Computed values

Formula & Symmetry & Case & Method & Result \\
\hline
calcium palladium silicide (CaPd$_2$Si$_2$) & I4/mmm & - & DFT (PBE) & density of states within about 0.2 eV of the Fermi level 0.554 states/eV per atom; Drude plasma energy (mean over directions) 5.153 eV; Drude plasma energy (in the basal plane) 5.033 eV; Drude plasma energy (along c) 5.385 eV; resistivity times mean free path, ρλ (mean over directions) 11.13 10⁻¹⁶ Ω m²; resistivity times mean free path, ρλ (in the basal plane) 10.85 10⁻¹⁶ Ω m² \\
hexagonal tungstia & P6/mmm & - & PET-OMAD-S (machine-learned potential) & energy relative to the Im-3 structure 3.66 meV/atom \\
Sb$_6$Al$_2$N$_7$P & Cm & - & PET-OMat-S (machine-learned potential) & lowest optical phonon at the zone centre (negative if imaginary) 25.65 cm⁻¹ \\
silver gallium vanadium telluride (Ag$_2$GaVTe$_4$) & I$\bar{4}$ & uniaxial strain ε = +3% along [001] & PBE0 & net magnetic moment 0.25 μB/atom \\
strontium iron niobate (Sr$_2$FeNbO$_6$) & P4/mmm & +3% isotropic strain within the (110) plane & MACE-MPA-0 (machine-learned potential) & volume 13.7 Å³/atom \\
manganese zinc selenide (MnZnSe$_2$) & C2/m & - & DFT (PBEsol) & net magnetic moment 0.00 μB/atom \\
MgCd2SeTe2 & P3m1 & -0.8% uniaxial strain along [1-100] & DFT (PBEsol) & volume 31.5 Å³/atom \\
Pt2Pd2GeSi3 & Pm & +2% biaxial strain in the (001) plane & DFT (PBE) & volume 16.0 Å³/atom \\